CuPt-ordered GaInP<sub>2</sub>(11-20) surface (R3m, no. 160), d<sub>slab</sub> = 8.1 Å
functional: PBE
CBM depth below vacuum: 3.90 eV

Ge<sub>2</sub>STe(010) surface (Cm, no. 8), d<sub>slab</sub> = 8.1 Å
functional: LDA
CBM depth below vacuum: 4.29 eV

14H-CdI<sub>2</sub>, two-dimensional (2D) nanosheet, 3 layers thick
functional: HSE06@PBE
CBM depth below vacuum: 3.64 eV

α-quartz SiO2 (P3221), (0001) surface, 5.5 Å film
functional: PBE
CBM depth below vacuum: 4.65 eV
measured: SiO2 (amorphous): electron affinity = 0.9 eV (300 K, approximate)

KI(001) surface (Fm-3m, no. 225), d<sub>slab</sub> = 10.8 Å
functional: PBE
CBM depth below vacuum: 1.79 eV
measured: KI (Fm-3m): electron affinity = 1.1 eV

MoW<sub>2</sub>S<sub>5</sub>Se (Cm, no. 8), two-dimensional (2D) nanosheet, 2 layers thick
functional: PBE+D3(BJ)
remark: doubtful
CBM depth below vacuum: 4.21 eV

B1 MgS(001) surface, d<sub>slab</sub> = 7.8 Å
functional: PBE
CBM depth below vacuum: 2.85 eV

ZnCdTe<sub>2</sub>(11-20) surface (R3m, no. 160), d<sub>slab</sub> = 6.8 Å
functional: PBE
CBM depth below vacuum: 3.69 eV

AlGaN<sub>2</sub>(11-20) surface (P3m1, no. 156), d<sub>slab</sub> = 6.3 Å
functional: RPBE
CBM depth below vacuum: 3.35 eV

Te<sub>2</sub>Se(100) surface (C2, no. 5), d<sub>slab</sub> = 7.2 Å
functional: PBE+D3
CBM depth below vacuum: 3.98 eV

BAs (P6<sub>3</sub>/mmc, no. 194), two-dimensional (2D) nanosheet, 2 layers thick
functional: HSE06
CBM depth below vacuum: 4.66 eV

PtMoS<sub>3</sub>Se (Pm, no. 6), two-dimensional (2D) nanosheet, 2 layers thick
functional: rVV10
remark: doubtful
CBM depth below vacuum: 5.52 eV

α-KHF<sub>2</sub>(100) surface (I4/mcm, no. 140), d<sub>slab</sub> = 8.2 Å
functional: PBE
CBM depth below vacuum: 0.75 eV

GaSc<sub>2</sub>N<sub>3</sub>(100) surface (Cmc2<sub>1</sub>, no. 36), d<sub>slab</sub> = 5.4 Å
functional: HSE06
CBM depth below vacuum: 1.78 eV

anhydrite-type NaO<sub>4</sub>Cl(001) surface, d<sub>slab</sub> = 3.6 Å
functional: PBEsol
CBM depth below vacuum: 1.91 eV

ZrHfSe<sub>4</sub>, two-dimensional (2D) nanosheet
functional: TPSS
CBM depth below vacuum: 5.11 eV